We ran ωB97M-V/C-PCM//B3LYP-D4 on aqueous Si–H oxidation of SiHF₂-H with peracetic acid as the oxidant (3 further explicit waters, etchant at 1 mol/L, multistep oxidation) (remark: this method missed its lab check) and found that its Δ‡G at 25 °C (greatest increase from the reactants or any preceding local minimum) is 88.8 kJ/mol and its log10 k (Eyring, per bond, k in s⁻¹, 25 °C, 1 M etchant) is -2.8. We ran DLPNO-CCSD(T)/CBS//B3LYP-D4 plus ωB97M-V/SMD solvation on Si–Si bond breaking by HF attack on SiH₂(OH)-SiH(SiH₃)₂ in water (cluster model for Si) (3 further explicit waters, etchant at 1 mol/L, associative path) (remark: this method missed its lab check) and found that its ΔG(separated reactants → product complex) at 25 °C is -85.3 kJ/mol. We ran CCSD(T)//PBE0-D3(BJ) on the gas-phase reaction WF6(NH3) → WF6 + NH3 and found that its bond dissociation energy at 298 K (as an enthalpy) is 38.0 kJ/mol. We ran optB88-vdW//rev-vdW-DF2 on Rh(chd) adsorbed on Rh(111) (chd: 1,3-cyclohexadiene) (remark: the same calculation in rev-vdW-DF2 missed its lab check) and found that its E_f [reference phases: Rh(s), CH₄(g), H₂(g)] is 5.49 eV. When dicarbonyl(cyclopentadienyl)(ethyl)ruthenium adsorbed on a full inhibitor layer of (dimethylamino)trimethylsilane (bound by SiMe3(NMe2) + H* → SiC3H9* + C2H7N; 2.8 per nm²), less one molecule per cell, on a-SiO₂ (4.1 OH/nm²) (1.45 nm² cell, gas at 10 Pa) is calculated with transition-state theory on HSE06-D3(BJ)//r2SCAN+rVV10 (remark: not checked against measurements; one patch of a glass that a learned potential made; the slab has a lower form; with estimated vibrations), the log10 of the equilibrium fractional coverage by the intact molecule at 250 °C, ignoring reactions is -7.1. We ran PBEsol on r2SCAN geometries on an extra Ru atom in amorphous Ga2O3 (charge +3, Fermi level at mid-gap, mean over cells' lowest sites) (remark: not checked against measurements; a learned potential made the glass) and found that its incorporation energy with respect to bulk Ru is 0.28 eV and its solution energy relative to an isolated Ru atom is -7.49 eV. When the aqueous equilibrium [MoF3(H2O)3] + F⁻ ⇌ [MoF4(H2O)2]⁻ + H2O is calculated with PBE0-D3(BJ)/SMD//B3LYP-D4 with 12 explicit outer waters (remark: the same calculation in ωB97M-V/SMD missed its lab check; the method's mean absolute error on like measurements is 2.2 log units), the log10 of the association constant at 25 °C is -2.1. We ran r2SCAN+rVV10 on a C atom (bonded to H, 2 C and Pt, and to Zn of the surface) of intact adsorbed Pt(MeCp)Me3 on bare amorphous InGaZnO4 (coverage 0.86 per nm²) (remark: one small patch, and a learned potential made the glass) and found that its d(C–H) is 1.09 Å, its C-C bond length (min) is 1.44 Å, its largest bond length d(C–C) is 1.45 Å, its d(C–Pt) is 2.38 Å, its r(C_ads–Zn_surf) is 2.25 Å and its height above the topmost non-hydrogen atom of the adsorbate-free surface is 0.6 Å. We ran scalar-relativistic PBE0 on an isolated pair of neutral Co and As atoms (lowest electronic state found, head-on collision, by centre-of-mass energy) (remark: not checked against measurements) and found that its minimum internuclear distance at a collision energy of 1 eV is 1.712 Å, its minimum internuclear distance at a collision energy of 3 eV is 1.621 Å, its minimum internuclear distance at a collision energy of 10 eV is 1.446 Å, its minimum internuclear distance at a collision energy of 30 eV is 1.238 Å, its minimum internuclear distance at a collision energy of 100 eV is 0.997 Å and its minimum internuclear distance at a collision energy of 300 eV is 0.782 Å. We ran r2SCAN on HSE06 geometries on the Hᵢ–N_O complex in monoclinic ZrO₂ (charge +1, spin 1/2, on the O site with 3 Zr at a mean 2.09 Å, about C1 symmetry, nucleus: Zr with 6 O at 2.10 to 2.22 Å, 1 N at 2.22 Å and 1 H at 2.38 Å, 2.22 Å from the atom with the most spin) (remark: this charge is never the stable one; the isotropic part is numerically unsure by about 3 MHz; the isotropic part lacks core polarization; in a test radical the isotropic part was over 25% off the all-electron value) and found that its isotropic component of the ⁹¹Zr hyperfine tensor is 5.24 MHz. We ran r2SCAN+rVV10 on SiH2(NEt2)2 adsorbed on bare W(110) (coverage 0.67 per nm², reacted: split into SiC8H21N2 (on W) and H (on W), 1 C-H bond opened) (remark: this method missed its lab check; other products may be lower) and found that its adsorption energy with surface reaction, referenced to the gas-phase molecule (exothermic negative) is -4.36 eV. When H_i in a-In-Ga-Zn-O (In:Ga:Zn = 4:2:3) (168-atom sample no. 5) is calculated with HISS (remark: a learned potential made the glass; the activation energy is too high, to judge by measurements; the highest saddle's energy is only estimated), the macroscopic migration barrier, highest saddle on the easiest long-range path minus deepest-site energy, q = +1 is 1.58 eV. When an isolated pair of neutral Ta and Au atoms (lowest electronic state found) is calculated with scalar-relativistic r2SCAN, the highest occupied one-electron energy level at an internuclear separation of 1.6 Å is -3.37 eV, the highest occupied one-electron energy level at an internuclear separation of 1.8 Å is -3.30 eV, the highest occupied one-electron energy level at an internuclear separation of 2 Å is -3.55 eV and the highest occupied one-electron energy level at an internuclear separation of 2.2 Å is -3.81 eV. We ran RPBE on a 3-atom Ru cluster on Ti(0001) (lowest form found, unreacted with the surface) (remark: the same calculation in r2SCAN+rVV10 missed its lab check; the slab's magnetism may be an artefact) and found that its cluster binding energy per atom vs. separated adatoms on the surface (positive = bound) is -0.06 eV, its E_(N−1) + E1 − EN (adsorbed clusters and isolated adatom) is -0.05 eV, its excess energy per atom relative to the bulk metal is -0.33 eV and its energy released per atom on forming the adsorbed cluster from free gas-phase atoms (positive if exothermic) is 6.31 eV. When substitutional F on the O site in amorphous In-Ga-O (In:Ga = 1:1) (at an O site originally bonded to Ga at 1.98 Å, Ga at 2.04 Å, In at 2.16 Å, In at 2.54 Å, Fermi level at the conduction band minimum, against ½F2 and ½O2) is calculated with r2SCAN (remark: a learned potential made the glass; not checked against measurements; one site in one model), the formation energy of the defect in the +1 charge state is -0.94 eV. When a free-standing (110) film of 8 cation layers cut from polar orthorhombic (Pca21) HfO2 (polar axis c, with 3 HCl taken up on each face per 36 Å² cell) is calculated with r2SCAN+rVV10 (remark: not checked against measurements; some molecules are loosely bound and turn easily; sensitive to the arrangement of H), the bulk-referenced out-of-plane strain between cation planes 1 and 2 (labeled from the higher-vacuum-level side) is 6.7 %, the bulk-referenced out-of-plane strain between cation planes 2 and 3 (labeled from the higher-vacuum-level side) is -2.9 %, the bulk-referenced out-of-plane strain between cation planes 3 and 4 (labeled from the higher-vacuum-level side) is 3.0 %, the bulk-referenced out-of-plane strain between cation planes 4 and 5 (labeled from the higher-vacuum-level side) is -1.2 %, the bulk-referenced out-of-plane strain between cation planes 5 and 6 (labeled from the higher-vacuum-level side) is 2.0 % and the bulk-referenced out-of-plane strain between cation planes 6 and 7 (labeled from the higher-vacuum-level side) is -1.6 %. When O-site N near the a-Al₂O₃/a-InGaZnO₄ interface (0.2 Å into the amorphous InGaZnO4 from interface 1) is calculated with HISS (remark: one site in one model; a metastable level in HSE06; the glass itself may hold the carrier; the same calculation in HSE06 missed its lab check), the (0/-1) charge transition level above the VBM of amorphous InGaZnO₄ is 2.90 eV. When a single Pt adatom on Pt(111) at an O coverage of 0.25 ML is calculated with transition-state theory on RPBE (remark: not checked against measurements; the adatom is metastable, as it's lower once it enters or rearranges the surface; the added element's arrangement is assumed; the prefactor is assumed, and may be tenfold off), the Γ_hop per path in the easiest direction at 25 °C is 1.5 s⁻¹, the Γ_hop per path in the easiest direction at 100 °C is 630 s⁻¹, the Γ_hop per path in the easiest direction at 250 °C is 690000 s⁻¹ and the Γ_hop per path in the easiest direction at 400 °C is 3.6e+07 s⁻¹. When the aqueous cleavage of the Si-O bond of Si(OH)3-OB(OH)3⁻ (a cluster model of borosilicate glass) by F⁻ (3 further explicit waters, etchant at 1 mol/L, associative path) is calculated with LC-ωPBE-D3(BJ)/SMD//B3LYP-D4 (remark: this method missed its lab check; continuum solvation is poor at so high a charge), the Δ‡G at 25 °C (greatest increase from the reactants or any preceding local minimum) is 91.3 kJ/mol and the log10 k (Eyring, per bond, k in s⁻¹, 25 °C, 1 M etchant) is -3.2. When an O vacancy holding one H (charge 0; as H on metal; the missing O was bonded to 2 Ga and 1 Zn; nearest metals Ga at 1.9 Å, Ga at 2.0 Å, Zn at 2.1 Å, Ga at 2.6 Å and Zn at 3.1 Å) in amorphous Ga-Zn oxide (Ga:Zn = 2:1) is calculated with HSE06 (remark: not checked against measurements; a learned potential made the glass), the energy of charge state q minus the mean energy of states q−1 and q+1 (q is never stable when positive) is 0.94 eV. We ran PBEsol on Sb_Al in AlAs (charge +2) (remark: from a small supercell, whose images affect the defect strongly) and found that its Sb–As interatomic distance (4 closest As neighbours) is 2.62 Å and its force constant k of the Sb–As stretch (4 nearest As atoms) is 5.9 eV/Å². When TaCl₅/fluorinated w-ZnO(101̄0) (11.9 F nm⁻²) (coverage 0.75 per nm², reacted: split into TaCl4 (on F, O and Zn) and Cl (on Zn), 1 Ta-Cl bond opened) is calculated with ωB97M-V//r2SCAN+rVV10 (remark: not checked against measurements; the surface is metastable, as it has a lower form; other products may be lower), the adsorption energy with surface reaction, referenced to the gas-phase molecule (exothermic negative) is -2.65 eV. When the gas-phase dissociation SiHMeCl2 → SiMeCl2 + H is calculated with B2GP-PLYP-D3(BJ)//ωB97X-D3(BJ) (remark: not checked against measurements), the bond dissociation energy (BDE) at 0 K is 3.83 eV. We ran scalar-relativistic ωB97M-V on an isolated neutral N–Ga atom pair (lowest electronic state found, classical scattering by the repulsive part of the potential, by centre-of-mass energy) (remark: not checked against measurements) and found that its momentum-transfer cross section at 100 eV is 2.19 Å², its momentum-transfer cross section at 300 eV is 1.23 Å², its momentum-transfer cross section at 1000 eV is 0.591 Å² and its momentum-transfer cross section at 3000 eV is 0.258 Å². We ran B2GP-PLYP-D3(BJ)//ωB97X-D3(BJ) on dissociative electron ionisation of an isolated TaF₂ molecule giving neutral TaF, F⁺ and 2 outgoing electrons (remark: not checked against measurements; a ground state's spin is unsure; spin-contaminated) and found that its 0 K thermochemical threshold energy is 23.97 eV. We ran RPBE at r2SCAN's lattice on the Nᵢ–Ge_Si complex in Si (charge -1, C1 symmetry) and found that its average N–Si bond length (2 bonds of the defect N, 64-site supercell, single k-point) is 1.667 Å. We ran r2SCAN on an O atom (bonded to 4 Zn; 3.22 Å from the defect) at an O vacancy (charge +2; the missing O was bonded to 1 In and 2 Zn; nearest metals Zn at 2.2 Å, In at 2.6 Å, Zn at 2.9 Å, Zn at 3.2 Å and In at 3.2 Å) in amorphous 3:1:2 indium-gallium-zinc oxide (remark: not checked against measurements; a learned potential made the glass; without the cell's charged background, about 0.2 eV higher per unit of positive charge; with the core hole its sign may differ) and found that its initial-state contribution to the O 1s binding energy shift from the average over O atoms in the defect-free film is 0.26 eV and its O 1s binding energy shift without final-state effects, relative to the same atom in the absence of the defect is 0.36 eV. We ran ωB97X-D3(BJ) on gaseous RuF(CO)3 (name: tricarbonylfluororuthenium) and found that its largest ∠C–Ru–F is 180 deg. When the gas-phase protolysis SiHCl3 + HI → SiCl3I + H2 is calculated with PBE0-D3(BJ)//ωB97X-D3(BJ), the enthalpy change from reactants to products at 298 K is -58.1 kJ/mol. We ran r2SCAN on S_N in GaN (charge +1, atom: Ga with 3 N at 1.91 Å and 1 S at 2.25 Å, 2.3 Å from the defect) and found that its ground-state Bader charge of Ga is 1.55 e and its Bader charge difference Δq of Ga (defective minus pristine crystal) is -0.06 e. When an isolated neutral Zn–La atom pair (lowest electronic state found, classical scattering by the repulsive part of the potential, by centre-of-mass energy) is calculated with scalar-relativistic MP2 (remark: not checked against measurements; less sure, as one determinant describes the pair poorly), the momentum-transfer cross section at 100 eV is 4.61 Å², the momentum-transfer cross section at 300 eV is 2.88 Å², the momentum-transfer cross section at 1000 eV is 1.63 Å² and the momentum-transfer cross section at 3000 eV is 0.864 Å². When single Bi adatom on suspended graphene with a 555-777 divacancy (3 pentagons, 3 heptagons) is calculated with RPBE on r2SCAN+rVV10 geometries (remark: not checked against measurements; assumes that the spin changes freely), the permeation barrier across the sheet, referenced to the landing site is 8.49 eV.